| Formula | Space group | Functional | Volume [Å^3/atom] |
|---|---|---|---|
| La2InGe2 | P4/mbm, no. 127 | r²SCAN+rVV10 | 26.1 |
| Ca4SiTe2 | Pnma, no. 62 | r2SCAN | 31.4 |
| HfZrC | Imma, no. 74 | r2SCAN | 16.9 |
| PtTiS4 | P3m1, no. 156 | r²SCAN+rVV10 | 19.7 |